| Compound | Space group | Method | Theoretical smallest direct gap [eV] |
|---|---|---|---|
| orthorhombic BiAgRbCs | Ama2, orthorhombic | DFT (PBEsol) | 0.847 |
| rhombohedral GaY2Sc2N5 | R-3m, rhombohedral | GW (G₀W₀@HSE06) | 2.061 |